Calculated properties

When PbBi6Te10 (R-3m) is calculated with r²SCAN+rVV10 shifted to the HSE06 gap, the refractive index at 589 nm (E ⊥ c) is 7.16 and the refractive index at 589 nm for light polarized along c is 8.05.